| compound | system | functional | remark | result |
|---|---|---|---|---|
| amorphous InGaZnO4 generated with a cooling rate of 3 K/ps | O atom (bonded to 1 Ga and 2 Zn at 1.80 to 1.92 Å), quenched, defect-free, sample ID 2 | HSE06 on r²SCAN geometries | such values missed their lab check; a learned potential made the glass | ¹⁷O C_Q 4.05 MHz |
| amorphous In-Ga-Zn oxide (In:Ga:Zn = 1:3:6) | O atom (bonded to 1 In, 1 Ga and 2 Zn at 1.86 to 2.36 Å), defect-free, quenched sample 4 | HSE06 on r²SCAN geometries | such values missed their lab check; a learned potential made the glass; the sign means little, as η is near 1 | ¹⁷O C_Q 1.87 MHz |
| amorphous InGaZnO_x (In/Ga/Zn molar ratio 1/1/2) | O atom (bonded to 3 In at 2.04 to 2.09 Å), quenched, defect-free, sample ID 5 | HSE06 on r²SCAN geometries | such values missed their lab check; a learned potential made the glass | ¹⁷O C_Q 6.39 MHz |
| amorphous InGaZnO_x (In/Ga/Zn molar ratio 2/1/1) | O atom (bonded to 2 In and 1 Ga; 2.35 Å from the defect) at an O vacancy holding two H (charge +2; as one H on metal and a hydroxyl; the missing O was bonded to 1 In, 1 Ga and 2 Zn; nearest metals In at 1.8 Å, Zn at 2.0 Å, Zn at 2.2 Å, Ga at 2.4 Å and Zn at 3.6 Å) | r2SCAN | such values missed their lab check; a learned potential made the glass | ¹⁷O C_Q -5.22 MHz; quadrupolar asymmetry parameter ηQ 0.81 |
| amorphous In-Ga-Zn oxide (In:Ga:Zn = 2:1:2) | O atom (bonded to 2 In, 1 Ga and 1 Zn; 3.17 Å from the defect) at interstitial H (charge -1; as H on metal; nearest metals Zn at 1.6 Å, Zn at 1.7 Å, Ga at 2.8 Å, Zn at 3.3 Å and Ga at 3.3 Å) | HSE06 on r²SCAN geometries | such values missed their lab check; a learned potential made the glass; usually not the lowest form at this charge | ¹⁷O C_Q -1.90 MHz |
| non-crystalline In-Ga oxide of metal composition In:Ga = 1:1 | O atom (bonded to 1 In and 2 Ga at 1.84 to 2.09 Å), quenched, defect-free, sample ID 4 | LAK on r²SCAN geometries | such values missed their lab check; a learned potential made the glass | ¹⁷O C_Q 5.34 MHz |
| amorphous InGaZnO_x (In/Ga/Zn molar ratio 3/1/1) | O atom (bonded to 3 In and 1 Ga; 3.56 Å from the defect) at interstitial H (charge -1; as H on metal; nearest metals In at 1.8 Å, Ga at 1.8 Å, In at 3.1 Å, Ga at 3.1 Å and In at 3.4 Å) | LAK on r²SCAN geometries | such values missed their lab check; a learned potential made the glass; usually not the lowest form at this charge | ¹⁷O C_Q 2.61 MHz |
| amorphous In-Ga-Zn oxide (In:Ga:Zn = 3:1:2) | O atom (bonded to 3 In and 1 Zn at 1.94 to 2.25 Å), defect-free, quenched sample 4 | r²SCAN with semicore states | such values missed their lab check; a learned potential made the glass | ¹⁷O C_Q 1.36 MHz |
| amorphous InGaZnO_x (In/Ga/Zn molar ratio 1/3/2) | O atom (bonded to 2 Ga and 1 Zn; to 3 Ga and 1 Zn without the defect; 3.53 Å from the defect) at interstitial H (charge -1; as a hydroxyl; nearest metals Zn at 2.4 Å, In at 2.7 Å, Ga at 2.7 Å, Zn at 2.7 Å and In at 2.8 Å) | HSE06 on r²SCAN geometries | such values missed their lab check; a learned potential made the glass; metals trap two of the electrons, and in HSE06 such forms are almost never as stable as charge +1; includes a lasting rearrangement of the glass | ¹⁷O C_Q -3.92 MHz |
| amorphous Ga2O3 | O atom (bonded to 3 Ga; 3.02 Å from the defect) at an O vacancy holding two H (charge +2; as one H on metal and a hydroxyl; the missing O was bonded to 3 Ga; nearest metals Ga at 1.8 Å, Ga at 1.8 Å, Ga at 2.6 Å, Ga at 3.1 Å and Ga at 3.5 Å) | r2SCAN | such values missed their lab check; a learned potential made the glass | ¹⁷O C_Q 5.89 MHz; quadrupolar asymmetry parameter ηQ 0.24 |
| amorphous InGaZnO_x (In/Ga/Zn molar ratio 10/1/1) | O atom (bonded to 3 In; 3.20 Å from the defect) at an O vacancy (charge +2; the missing O was bonded to 3 In; nearest metals In at 2.1 Å, In at 2.3 Å, In at 2.5 Å, In at 2.9 Å and In at 3.4 Å) | r2SCAN | such values missed their lab check; a learned potential made the glass | ¹⁷O C_Q 5.84 MHz; quadrupolar asymmetry parameter ηQ 0.78 |
| amorphous In-Ga-Zn oxide (In:Ga:Zn = 5:1:3) | O atom (bonded to 3 In and 1 Zn; 3.32 Å from the defect) at an O vacancy (charge +2; the missing O was bonded to 3 In; nearest metals In at 2.1 Å, In at 2.4 Å, In at 2.5 Å, Ga at 3.1 Å and Zn at 3.5 Å) | r2SCAN | such values missed their lab check; a learned potential made the glass; the sign means little, as η is near 1 | ¹⁷O C_Q -1.28 MHz; quadrupolar asymmetry parameter ηQ 0.90 |
| amorphous In-Ga oxide (In:Ga = 3:1) | O atom (bonded to 4 In; 3.91 Å from the defect) at interstitial H (charge +1; as a hydroxyl; nearest metals In at 2.4 Å, Ga at 2.6 Å, In at 2.7 Å, In at 2.9 Å and Ga at 3.2 Å) | r2SCAN | such values missed their lab check; a learned potential made the glass | ¹⁷O C_Q 2.08 MHz; quadrupolar asymmetry parameter ηQ 0.35 |
| non-crystalline Ga-Zn oxide of metal composition Ga:Zn = 1:1 | O atom (bonded to 1 Ga and 3 Zn; 3.55 Å from the defect) at an O vacancy holding two H (charge +2; as one H on metal and a hydroxyl; the missing O was bonded to 2 Ga and 1 Zn; nearest metals Ga at 1.7 Å, Ga at 2.1 Å, Zn at 2.2 Å, Zn at 3.3 Å and Zn at 3.5 Å) | LAK on r²SCAN geometries | such values missed their lab check; a learned potential made the glass; the sign means little, as η is near 1 | ¹⁷O C_Q 2.93 MHz |
| non-crystalline In-Zn oxide of metal composition In:Zn = 1:1 | O atom (bonded to 2 In and 1 Zn; 2.86 Å from the defect) at an O vacancy (charge 0; the missing O was bonded to 2 In and 1 Zn; nearest metals In at 1.7 Å, Zn at 2.0 Å, In at 2.2 Å, In at 3.1 Å and Zn at 3.8 Å) | HSE06 on r²SCAN geometries | such values missed their lab check; a learned potential made the glass | ¹⁷O C_Q 6.11 MHz |
| amorphous In2O3 | O atom (bonded to 4 In at 2.11 to 2.22 Å), quenched, defect-free, sample ID 4 | HSE06 on r²SCAN geometries | such values missed their lab check; a learned potential made the glass | ¹⁷O C_Q -2.15 MHz |
| amorphous InGaZnO_x (In/Ga/Zn molar ratio 1/2/1) | O atom (bonded to 2 In and 2 Zn; 3.00 Å from the defect) at interstitial H (charge -1; as a hydroxyl; nearest metals Zn at 2.3 Å, Ga at 2.4 Å, Zn at 2.9 Å, In at 2.9 Å and Ga at 3.0 Å) | HSE06 on r²SCAN geometries | such values missed their lab check; a learned potential made the glass; metals trap two of the electrons, and in HSE06 such forms are almost never as stable as charge +1; includes a lasting rearrangement of the glass | ¹⁷O C_Q 2.52 MHz |
| amorphous InGaZnO_x (In/Ga/Zn molar ratio 4/2/3) | O atom (bonded to 3 In and 1 Zn; 3.91 Å from the defect) at an O vacancy (charge 0; the missing O was bonded to 3 In and 1 Zn; nearest metals In at 1.7 Å, In at 2.1 Å, Zn at 2.4 Å, In at 2.7 Å and Zn at 3.1 Å) | HSE06 on r²SCAN geometries | such values missed their lab check; a learned potential made the glass; it may ionize in a larger cell | ¹⁷O C_Q -1.09 MHz |
| amorphous InGaZnO_x (In/Ga/Zn molar ratio 4/1/1) | O atom (bonded to 2 In and 1 Ga; to 2 In, 1 Ga and 1 Zn without the defect; 2.61 Å from the defect) at an O vacancy holding one H (charge -1; as H on metal; the missing O was bonded to 2 In, 1 Ga and 1 Zn; nearest metals Zn at 1.8 Å, In at 1.8 Å, Zn at 2.5 Å, In at 2.7 Å and In at 3.5 Å) | LAK on r²SCAN geometries | such values missed their lab check; a learned potential made the glass; it may ionize in a larger cell; metals trap two of the electrons, and in HSE06 such forms are almost never as stable as charge +1 | ¹⁷O C_Q 4.46 MHz |
| non-crystalline In-Zn oxide of metal composition In:Zn = 1:3 | O atom (bonded to 1 In and 4 Zn; 2.99 Å from the defect) at an O vacancy (charge 0; the missing O was bonded to 1 In and 3 Zn; nearest metals Zn at 1.7 Å, Zn at 1.9 Å, In at 2.2 Å, Zn at 2.4 Å and Zn at 3.1 Å) | HSE06 on r²SCAN geometries | such values missed their lab check; a learned potential made the glass; it may ionize in a larger cell | ¹⁷O C_Q 1.49 MHz |